| crystal | symmetry | method | result |
|---|---|---|---|
| MgFeSnO4 | Imma | r2SCAN+U | mean spins with what they induce (Fe) 4 μB |
| Ag2Zn3Al | C2/c | r²SCAN | electrons per atom (filled shells, Ag 4d) 9.8; band centre from the Fermi level (filled shells, Ag 4d) -5.74 eV; electrons per atom (filled shells, Zn 3d) 10; band centre from the Fermi level (filled shells, Zn 3d) -7.98 eV; electrons per atom (filled shells, Al 3p) 3.0; band centre from the Fermi level (filled shells, Al 3p) -4.18 eV |
| Pb3V2O8 | P21/c | r²SCAN | electron effective mass 2.70 m_e |
| Ba3GaSb3 | Cmce | r2SCAN+rVV10 shifted to the HSE06 gap | refractive index at 589 nm (along a) 3.45; refractive index at 589 nm (along b) 3.55; refractive index at 589 nm (along c) 3.51 |
| Mg4Pt2Ag | R-3m | r²SCAN | shear modulus 35.0 GPa; Young's modulus 92.7 GPa; Poisson ratio 0.33; density 7.85 g/cm³; hydrostatic bulk modulus 88.1 GPa; universal anisotropy index 0.03 |
| BaSrGe | Pnma | r2SCAN with spin–orbit coupling | r2SCAN gap with the coupling 0.19 eV |
| Ba2Pt3Ga | Pmm2 | r²SCAN | colour CIELAB (L*) 71; colour CIELAB (a*) -2; colour CIELAB (b*) -1; colour CIELAB (C*) 2 |
| V6NiSi | Pm-3 | r²SCAN | shear modulus 101 GPa; Young's modulus 260 GPa; Poisson ratio 0.29; density 6.44 g/cm³; hydrostatic bulk modulus 207 GPa; universal anisotropy index 0.09 |